Relaxed structures from a DFT study of S on As's site at the Al core of the 90° Shockley partial in AlAs (F-43m)

They can include metastable forms and reference structures, such as a clean host or a free molecule. Learned potentials proposed many of the starting structures, and made any amorphous part.

The defect in the dipole's cell (Al288As287S, charge +2, net moment 1 μB), relaxed in r2SCAN:
576
Lattice="19.6482 -19.728 0.0167 22.0094 19.728 -0.0284 0 0 16.0645" pbc="T T T"
As 15.682 -13.557 0.01
Al 18.007 -12.732 0.01
As 10.991 -10.267 0.021
As 17.98 -10.269 0.008
Al 20.301 -9.448 0.007
As 20.342 -6.988 0.008
As 27.23 -7.001 0.003
Al 15.718 -6.151 0.003
Al 22.662 -6.162 0.005
Al 29.54 -6.215 0.024
Al 8.609 -6.133 0.011
As 36.278 -3.797 -0.007
As 8.518 -3.666 0.002
As 15.849 -3.692 0.001
As 22.794 -3.699 0.003
As 29.606 -3.749 0.019
Al 3.808 -2.875 0.004
Al 18.212 -2.872 0.006
As 18.559 -0.427 0.012
Al 1.095 0.415 0.003
As 35.478 2.833 0.009
As 21.19 2.872 0
Al 23.523 3.712 -0.004
Al 37.802 3.71 -0.015
Al 16.685 3.756 -0.003
As 30.653 6.116 0.039
As 16.753 6.196 0.008
As 23.634 6.17 0.001
Al 19.053 7 0.002
Al 25.965 6.986 0.006
Al 32.99 6.97 0.003
As 12.159 9.432 -0.009
As 19.067 9.451 0.007
As 26 9.451 0
Al 14.464 10.223 0.03
Al 21.368 10.279 -0.003
Al 28.327 10.273 0.011
As 21.323 12.74 -0.008
As 28.3 12.743 -0.008
Al 16.723 13.483 -0.001
Al 23.629 13.561 -0.013
Al 18.884 16.828 -0.023
As 3.437 -0.423 0.054
Al 30.637 3.634 0.1
As 14.432 12.666 0.076
Al 31.922 -3.02 0.232
Al 13.975 0.61 0.247
As 32.478 -0.611 0.744
Al 11.63 0.633 1.309
As 34.78 -0.617 1.75
As 12.247 -3.563 1.863
As 28.851 -0.474 1.943
Al 24.37 0.427 1.937
As 10.976 2.952 1.905
Al 6.497 3.751 1.94
As 16.991 -16.842 2.008
Al 19.304 -16.013 2.01
As 19.181 -13.559 2.012
As 26.079 -13.536 1.992
Al 14.48 -12.761 2.019
Al 21.488 -12.735 2.01
As 14.477 -10.278 2.014
As 21.456 -10.279 2.009
As 28.341 -10.269 2
Al 23.763 -9.457 2.007
Al 30.658 -9.517 2.012
Al 9.828 -9.406 2.031
Al 16.814 -9.449 2.018
As 30.645 -7.086 2.017
As 16.858 -6.979 2.023
As 23.794 -7 2.008
As 9.841 -6.909 2.017
Al 19.196 -6.163 2.017
Al 26.099 -6.184 2.007
Al 12.188 -6.06 1.956
As 5.025 -3.679 2.02
As 19.331 -3.7 2.023
As 26.197 -3.723 2.002
Al 35.151 -3.049 2.019
Al 21.673 -2.864 2.008
Al 28.503 -2.933 2.018
Al 7.352 -2.832 2.046
Al 14.698 -2.826 1.99
As 22.017 -0.414 1.992
Al 4.623 0.423 2.036
Al 39.323 0.433 1.966
As 4.241 2.869 1.993
As 17.754 2.867 2.01
As 24.692 2.876 1.994
Al 34.202 3.587 2.021
Al 20.064 3.702 2.011
Al 27.06 3.68 2.003
Al 13.245 3.816 1.964
As 27.141 6.149 2.009
As 34.152 6.084 2.003
As 13.302 6.244 2.005
As 20.175 6.16 2.011
Al 8.719 7.027 1.96
Al 15.614 6.995 2.016
Al 22.486 6.996 2.009
Al 29.486 6.959 2.05
As 15.616 9.435 2.034
As 29.515 9.447 2.02
As 22.52 9.458 2.008
Al 17.914 10.254 2.016
Al 24.838 10.283 2.007
As 17.87 12.707 2.017
As 24.808 12.75 1.999
Al 20.159 13.546 2.002
Al 27.127 13.579 2.001
As 20.04 16.006 1.986
Al 22.325 16.847 1.981
As 21.997 19.304 1.981
Al 32.937 -6.306 2.126
As 7.016 -0.37 2.121
As 15.22 -0.421 2.088
Al 17.516 0.41 2.05
As 31.769 2.783 2.155
As 32.892 -3.87 2.269
Al 31.08 0.413 2.478
As 11.652 -0.368 3.663
Al 11.162 -2.782 3.93
As 38.12 -0.423 3.917
Al 27.702 0.416 3.899
Al 35.739 0.419 3.885
Al 9.901 3.815 3.928
As 20.456 -16.852 4.019
Al 22.749 -16.016 4.02
As 15.684 -13.565 4.021
As 22.636 -13.566 4.019
Al 18.01 -12.74 4.02
Al 24.929 -12.741 4.011
As 10.991 -10.274 4.034
As 17.985 -10.279 4.02
As 24.892 -10.295 4.016
Al 20.306 -9.458 4.019
Al 27.19 -9.488 4.01
Al 13.316 -9.404 4.013
As 27.187 -7.052 4.017
As 20.347 -6.998 4.018
As 13.337 -6.91 3.992
Al 29.502 -6.337 4.025
Al 22.664 -6.171 4.016
Al 15.699 -6.127 4.028
Al 8.678 -6.04 4.03
As 29.492 -3.919 4.01
As 36.286 -3.772 4.049
As 15.8 -3.658 4.038
As 22.79 -3.711 4.012
As 8.699 -3.52 4.029
Al 3.794 -2.883 4.02
Al 18.187 -2.857 4.027
Al 25.106 -2.88 4.007
As 3.458 -0.426 4.01
As 25.4 -0.424 3.978
Al 1.129 0.423 3.995
Al 14.022 0.414 4.047
Al 20.913 0.42 4.03
As 28.214 2.839 4.033
As 14.307 2.874 3.966
As 21.201 2.873 4.015
As 35.463 2.861 4.008
As 7.607 3.019 3.996
Al 16.621 3.689 4.011
Al 23.534 3.708 4.006
Al 37.807 3.702 3.985
As 16.72 6.146 4.023
As 9.867 6.246 3.961
As 23.646 6.172 4.012
Al 12.169 7.03 4.009
Al 19.027 6.971 4.018
Al 25.976 6.996 4.014
Al 32.991 6.96 4.018
As 19.055 9.428 4.02
As 12.155 9.46 4.019
As 26.02 9.47 4.012
Al 14.472 10.213 4.049
Al 21.357 10.266 4.016
Al 28.35 10.309 4.021
As 21.317 12.728 4.009
As 28.354 12.798 4.006
Al 16.725 13.499 4.034
Al 23.622 13.554 4.004
As 23.501 16.015 3.991
Al 18.883 16.851 3.985
As 18.564 -0.413 4.085
As 30.649 6.11 4.081
As 14.451 12.646 4.093
Al 7.95 0.623 4.175
Al 30.623 3.628 4.15
Al 31.702 -3.043 4.271
As 31.187 -0.625 4.804
Al 10.499 0.637 5.542
As 28.875 -0.62 5.781
As 34.807 -0.481 5.924
Al 39.304 0.422 5.933
As 16.974 -16.851 6.025
Al 19.295 -16.023 6.031
As 19.173 -13.566 6.032
As 26.077 -13.527 6.032
Al 14.515 -12.721 6.029
Al 21.482 -12.743 6.029
As 14.493 -10.251 6.017
As 21.448 -10.287 6.03
As 28.343 -10.269 6.018
Al 23.755 -9.467 6.025
Al 30.654 -9.496 6.045
Al 9.828 -9.411 6.043
Al 16.828 -9.441 6.025
As 16.87 -6.979 6.021
As 23.779 -7.013 6.028
As 9.838 -6.914 6.04
Al 19.206 -6.163 6.025
Al 26.085 -6.213 6.026
Al 12.187 -6.072 6.019
As 26.158 -3.763 6.024
As 5.014 -3.698 6.023
As 19.341 -3.706 6.022
As 12.243 -3.575 6.012
Al 28.466 -3.04 6.007
Al 21.68 -2.87 6.022
Al 35.127 -2.945 6.037
Al 7.337 -2.849 6.024
As 22.032 -0.422 6.028
Al 4.516 0.426 6.03
Al 24.352 0.439 6.005
As 4.237 2.879 6.017
As 17.73 2.865 6.026
As 24.677 2.886 6.02
As 10.971 2.985 5.95
Al 13.29 3.745 5.993
Al 20.055 3.693 6.02
Al 27.031 3.703 6.019
Al 34.279 3.699 6.049
Al 6.497 3.762 6.044
As 13.292 6.189 6.006
As 20.17 6.155 6.025
As 27.132 6.167 6.029
As 34.199 6.163 6.024
Al 8.723 7.022 5.979
Al 15.602 6.977 6.034
Al 22.484 6.988 6.02
As 22.519 9.451 6.022
As 29.51 9.461 6.036
Al 17.913 10.238 6.029
Al 24.837 10.274 6.02
As 17.879 12.688 6.029
As 24.803 12.74 6.011
Al 20.161 13.551 6.015
Al 27.123 13.565 6.01
As 20.041 16.016 5.996
Al 22.329 16.854 5.997
As 22.012 19.315 5.967
As 30.643 -7.061 6.055
Al 32.946 -6.297 6.112
Al 14.661 -2.8 6.062
As 6.832 -0.413 6.083
Al 17.36 0.42 6.07
Al 29.474 6.981 6.065
As 15.611 9.421 6.055
As 32.909 -3.859 6.198
As 14.953 -0.346 6.177
As 31.947 2.836 6.173
Al 32.594 0.456 6.488
As 10.207 -0.432 7.739
Al 10.851 -2.83 7.942
Al 27.94 0.421 7.916
Al 35.961 0.398 7.884
As 20.463 -16.854 8.043
Al 22.759 -16.018 8.048
As 15.683 -13.556 8.04
As 22.641 -13.563 8.04
Al 18.007 -12.732 8.039
Al 24.928 -12.714 8.031
As 17.98 -10.27 8.039
As 24.907 -10.266 8.037
Al 27.21 -9.45 8.025
Al 13.325 -9.43 8.031
Al 20.301 -9.449 8.036
As 13.367 -6.953 8.007
As 20.342 -6.988 8.038
As 27.23 -7 8.036
Al 15.719 -6.151 8.03
Al 22.662 -6.163 8.035
As 36.278 -3.797 8.025
As 15.85 -3.691 8.025
As 22.794 -3.7 8.033
Al 3.819 -2.87 8.041
Al 18.214 -2.871 8.033
Al 25.116 -2.864 8.025
As 18.566 -0.427 8.024
As 25.557 -0.418 7.954
As 38.266 -0.436 7.969
Al 1.118 0.417 8.028
Al 20.892 0.421 8.014
As 35.479 2.833 8.04
As 7.64 2.889 8.045
As 21.192 2.873 8.029
As 28.244 2.86 8.005
As 14.39 3.018 8.035
Al 23.524 3.713 8.026
Al 37.804 3.71 8.014
Al 9.882 3.806 7.976
Al 16.685 3.761 8.041
As 9.861 6.234 7.985
As 16.753 6.2 8.044
As 23.635 6.171 8.032
Al 12.173 6.998 8.017
Al 19.054 7.003 8.036
Al 25.965 6.986 8.038
Al 32.99 6.971 8.035
As 12.159 9.43 8.024
As 19.068 9.454 8.041
As 26 9.452 8.033
Al 21.37 10.282 8.03
Al 28.327 10.274 8.044
As 21.327 12.743 8.025
As 28.299 12.744 8.027
Al 16.723 13.483 8.031
Al 23.634 13.566 8.021
As 23.518 16.029 8.007
Al 18.884 16.828 8.008
As 10.991 -10.267 8.054
Al 29.54 -6.214 8.056
Al 8.609 -6.136 8.054
As 8.519 -3.669 8.06
As 29.605 -3.748 8.052
As 3.476 -0.413 8.071
Al 7.938 0.423 8.091
Al 30.637 3.634 8.131
As 30.653 6.116 8.071
Al 14.464 10.222 8.063
As 14.432 12.666 8.108
Al 31.922 -3.02 8.264
Al 13.985 0.618 8.291
As 32.478 -0.611 8.777
Al 11.667 0.602 9.416
As 34.78 -0.618 9.78
As 12.265 -3.582 9.897
As 16.984 -16.844 10.04
Al 19.294 -16.012 10.043
As 19.176 -13.557 10.044
As 26.081 -13.53 10.044
Al 14.48 -12.76 10.05
Al 21.481 -12.73 10.041
As 14.477 -10.278 10.045
As 21.453 -10.275 10.042
As 28.339 -10.264 10.032
Al 30.657 -9.518 10.044
Al 16.813 -9.448 10.048
Al 23.758 -9.448 10.04
As 23.791 -6.994 10.041
Al 19.195 -6.161 10.047
Al 26.098 -6.182 10.039
Al 12.195 -6.072 9.988
As 26.196 -3.721 10.035
Al 21.672 -2.863 10.038
Al 14.712 -2.823 10.02
As 28.849 -0.474 9.976
As 22.016 -0.412 10.019
Al 24.369 0.428 9.968
Al 39.323 0.432 9.991
As 10.939 2.922 9.968
As 17.766 2.868 10.043
As 24.693 2.877 10.025
Al 20.073 3.705 10.043
Al 27.061 3.681 10.035
Al 6.493 3.769 10.015
Al 13.224 3.801 10.025
As 34.151 6.083 10.034
As 13.293 6.23 10.042
As 20.18 6.163 10.044
As 27.142 6.15 10.041
Al 8.72 7.035 9.985
Al 22.49 6.999 10.042
As 22.524 9.462 10.04
Al 17.91 10.251 10.05
Al 24.842 10.289 10.04
As 17.868 12.705 10.049
As 24.814 12.757 10.032
Al 20.158 13.545 10.034
Al 27.135 13.592 10.037
As 20.038 16.005 10.018
Al 22.324 16.845 10.012
As 21.999 19.303 9.997
Al 9.829 -9.406 10.067
As 30.644 -7.087 10.05
As 16.857 -6.978 10.052
As 9.844 -6.909 10.056
As 5.039 -3.663 10.059
As 19.331 -3.698 10.052
Al 35.15 -3.05 10.05
Al 28.502 -2.932 10.05
Al 7.362 -2.79 10.107
As 15.267 -0.424 10.102
Al 4.624 0.416 10.085
Al 17.547 0.409 10.07
As 4.255 2.868 10.06
Al 34.2 3.587 10.052
Al 15.608 6.989 10.052
Al 29.487 6.96 10.082
As 15.612 9.43 10.067
As 29.516 9.447 10.053
Al 32.936 -6.307 10.158
As 7.013 -0.313 10.218
As 31.768 2.783 10.187
As 32.891 -3.871 10.301
Al 31.079 0.413 10.511
As 11.79 -0.395 11.716
As 38.12 -0.425 11.944
Al 27.699 0.416 11.931
Al 35.739 0.418 11.915
Al 24.914 -12.727 12.046
As 24.887 -10.285 12.049
Al 27.187 -9.484 12.042
Al 13.318 -9.406 12.046
As 27.186 -7.05 12.049
As 13.341 -6.914 12.027
Al 22.66 -6.165 12.049
As 29.491 -3.919 12.042
As 22.787 -3.706 12.045
Al 25.104 -2.878 12.039
Al 11.203 -2.773 11.964
As 3.425 -0.432 12.035
As 25.396 -0.422 12.011
Al 1.107 0.418 12.022
As 14.322 2.861 12.002
As 21.209 2.873 12.047
As 35.458 2.86 12.039
S 7.582 3.055 12.037
Al 16.627 3.689 12.042
Al 23.539 3.71 12.038
Al 37.8 3.703 12.016
Al 9.876 3.798 11.983
As 9.834 6.224 11.991
As 23.65 6.174 12.044
Al 12.154 7.009 12.043
Al 19.029 6.971 12.05
Al 25.979 6.999 12.046
Al 32.992 6.959 12.05
As 26.024 9.473 12.044
Al 21.357 10.266 12.048
As 21.315 12.726 12.041
As 28.361 12.807 12.039
Al 23.62 13.551 12.037
As 23.494 16.01 12.023
Al 18.88 16.848 12.016
As 20.44 -16.855 12.052
Al 22.724 -16.008 12.056
As 15.68 -13.564 12.053
As 22.625 -13.56 12.052
Al 18.005 -12.737 12.052
As 10.993 -10.277 12.067
As 17.981 -10.276 12.052
Al 20.301 -9.453 12.051
As 20.344 -6.994 12.051
Al 29.502 -6.337 12.057
Al 15.701 -6.127 12.06
Al 8.684 -6.022 12.066
As 36.283 -3.776 12.08
As 15.805 -3.659 12.071
As 8.72 -3.494 12.07
Al 3.785 -2.885 12.054
Al 18.191 -2.856 12.059
As 18.575 -0.413 12.117
Al 14.094 0.39 12.079
Al 20.92 0.42 12.062
As 28.213 2.839 12.066
As 16.723 6.145 12.055
As 30.649 6.11 12.114
As 12.142 9.443 12.051
As 19.055 9.427 12.052
Al 14.462 10.202 12.081
Al 28.354 10.315 12.053
As 14.445 12.638 12.124
Al 16.721 13.494 12.065
Al 30.623 3.627 12.183
Al 31.702 -3.044 12.303
Al 8.068 0.634 12.286
As 31.186 -0.625 12.837
Al 10.389 0.644 13.402
As 28.875 -0.619 13.813
As 26.079 -13.536 14.045
As 28.339 -10.267 14.049
Al 28.466 -3.039 14.039
Al 7.321 -2.81 14.045
As 34.809 -0.482 13.956
Al 24.35 0.439 14.041
Al 39.295 0.42 13.965
As 4.239 2.868 14.023
As 10.964 2.966 13.968
Al 13.275 3.744 14.008
As 13.292 6.187 14.037
Al 8.722 7.027 14.019
As 24.803 12.739 14.043
Al 20.158 13.549 14.047
Al 27.122 13.567 14.041
As 20.035 16.013 14.028
Al 22.322 16.851 14.028
As 22 19.311 14
As 16.962 -16.853 14.055
Al 19.279 -16.022 14.061
As 19.166 -13.565 14.063
Al 14.514 -12.721 14.063
Al 21.473 -12.738 14.064
As 21.444 -10.283 14.062
As 14.493 -10.25 14.053
Al 23.749 -9.459 14.058
Al 30.652 -9.497 14.078
Al 9.829 -9.41 14.073
Al 16.827 -9.439 14.06
As 30.642 -7.063 14.086
As 16.869 -6.977 14.056
As 23.776 -7.008 14.06
As 9.842 -6.913 14.069
Al 32.945 -6.299 14.144
Al 19.205 -6.161 14.06
Al 26.084 -6.212 14.06
Al 12.191 -6.071 14.054
As 26.157 -3.762 14.056
As 5.011 -3.697 14.052
As 19.34 -3.703 14.058
As 12.253 -3.579 14.053
Al 21.679 -2.868 14.057
Al 35.126 -2.946 14.069
Al 14.669 -2.802 14.097
As 6.743 -0.387 14.089
As 22.029 -0.42 14.067
Al 4.457 0.403 14.072
Al 17.379 0.417 14.11
As 17.742 2.863 14.054
As 24.677 2.887 14.054
Al 20.062 3.693 14.05
Al 27.032 3.704 14.052
Al 34.279 3.698 14.083
Al 6.485 3.762 14.054
As 20.173 6.154 14.056
As 27.133 6.167 14.061
As 34.199 6.162 14.057
Al 15.601 6.976 14.063
Al 22.487 6.988 14.051
Al 29.475 6.982 14.097
As 15.61 9.42 14.086
As 22.52 9.45 14.053
As 29.511 9.462 14.067
Al 17.911 10.237 14.061
Al 24.837 10.274 14.051
As 17.876 12.686 14.061
As 32.909 -3.859 14.23
As 14.988 -0.354 14.223
As 31.947 2.835 14.206
Al 32.595 0.456 14.52
As 10.21 -0.405 15.672
Al 27.94 0.421 15.949
Al 35.962 0.398 15.918
As 13.365 -6.95 16.045
Al 10.841 -2.794 15.957
As 25.557 -0.418 15.988
As 38.266 -0.435 16.006
As 7.647 2.876 16.005
As 28.244 2.86 16.038
As 14.393 3.009 16.045
Al 9.885 3.806 15.987
As 9.86 6.234 16.017
Al 12.172 6.999 16.046
As 23.51 16.023 16.037
As 20.455 -16.855 16.061
Al 22.751 -16.019 16.064
As 22.639 -13.564 16.065
Al 24.928 -12.718 16.061
As 24.907 -10.269 16.059
Al 27.21 -9.452 16.06
Al 13.324 -9.428 16.066
Al 25.116 -2.864 16.059
Al 7.933 0.403 16.057
Al 20.888 0.421 16.056
